We ran r²SCAN on tetragonal CaAgInF$_{6}$ in P4$_{2}$nm and found that its mean electron mass is 0.56 electron masses.
We ran HSE06 on monoclinic KNa$_{2}$VF$_{6}$ in P2$_{1}$/c and found that its calculated band gap is 3.67 eV.